Computed values

Calculations on Ga₂PSb [No. 8] with DFT (r2SCAN) yield a formation energy of -0.33 eV atom⁻¹.

Experiment gives W2N (face centred cubic, Fm-3m) a formation enthalpy of -71 kJ/mol. With DFT (r2SCAN), we obtain for W₂N [No. 59] a formation energy of -0.20 eV atom⁻¹.

With RPA@r²SCAN, we obtain for CuNiSn4 [R-3m] a formation energy of -0.07 eV atom⁻¹.

Calculations on SrYIr₄ [No. 216] with mBEEF yield a formation energy of -0.51 eV atom⁻¹.